Computed values

Calculations on conduction electrons in Na2PtO6H6 (P-3) with HSE06+SOC yield a S (300 K, doping 1e+18 cm⁻³) of -656 uV/K, a S (300 K, doping 1e+19 cm⁻³) of -458 uV/K, a S (300 K, doping 1e+20 cm⁻³) of -263 uV/K and a S (300 K, doping 1e+21 cm⁻³) of -90 uV/K.
Calculations on hole carriers in BiAgF4 (P4/mmm) with r²SCAN+SOC (remark: The holes are so heavy that they may hop rather than move in bands, which the calculation assumes) yield a S (300 K, doping 1e+18 cm⁻³) of 806 uV/K, a S (300 K, doping 1e+19 cm⁻³) of 608 uV/K, a S (300 K, doping 1e+20 cm⁻³) of 411 uV/K and a S (300 K, doping 1e+21 cm⁻³) of 225 uV/K.